Calculated properties

Calculations on a (010)-oriented surface of gudmundite (FeSSb) (11.7-Å-thick slab) with DFT (PBEsol) (remark: doubtful: the gap is so narrow that the bands may be crossed or inverted) yield a calculated VBM–CBM gap of 0.13 eV.
Calculations on sodium yttrium zinc nitride (NaYZnN$_{2}$) (I4mm) with DFT (PBE) yield an incompressibility of 83 GPa.